Simulation summary

Within r2SCAN+rVV10, the (20-1) surface of Sr2Hf2S7 (space group C2/m) (remark: perhaps lowered by a distortion) is found to have a surface energy per unit area of 0.55 J/m^2. Within r2SCAN meta-GGA, the (2-1-13) surface of Nb15Al3Sn2 (space group R-3) is found to have a surface energy per unit area of 2.17 J/m^2. the BeScON(112̄0) surface (space group P3m1) was studied in r2SCAN meta-GGA, where its surface energy per unit area equals 1.59 J/m^2. the perovskite CaNbO₃(012) surface was studied in GGA-PBEsol, where its surface energy per unit area equals 1.30 J/m^2. Within r2SCAN meta-GGA, the TiNbAs₂(101) surface (space group P2₁/m) is found to have a surface energy per unit area of 1.29 J/m^2. Within r2SCAN+U, the Mn₂IF₃(111) surface (space group C2) is found to have a surface energy per unit area of 0.18 J/m^2. The (001) surface of Pt2ThO4 (space group I41/a) was studied in r2SCAN meta-GGA, where its surface energy per unit area equals 1.34 J/m^2. Within r2SCAN meta-GGA, the HfZn(211) surface (space group Pm3̄m) is found to have a surface energy per unit area of 2.05 J/m^2. the NaMnVO₄(001) surface (space group Pnma) was studied in r2SCAN+U+rVV10, where its surface energy per unit area equals 0.88 J/m^2. Within r2SCAN meta-GGA, the Mg₂NiRh₅B₂(310) surface (space group P4/mbm) is found to have a surface energy per unit area of 2.10 J/m^2. The (111) surface of Co5Ni3 (space group Pm-3m) was studied in r2SCAN meta-GGA, where its surface energy per unit area equals 2.23 J/m^2. Within r2SCAN+rVV10, the ScSbS₃(001) surface (space group P2₁/m) is found to have a surface energy per unit area of 0.14 J/m^2. Within r2SCAN+rVV10, the CuV₂S₄(311) surface (space group Fd3̄m) is found to have a surface energy per unit area of 0.77 J/m^2. Within r2SCAN meta-GGA, the Ba₃SiSe₅(101̄1) surface (space group P6₃mc) (remark: may be polar) is found to have a surface energy per unit area of 0.48 J/m^2. Within r2SCAN+rVV10, the (211) surface of chalcopyrite CdSnAs2 (space group I-42d) is found to have a surface energy per unit area of 0.72 J/m^2. Within r2SCAN meta-GGA, the (20-1) surface of MnFeB (space group C2/m) is found to have a surface energy per unit area of 2.44 J/m^2.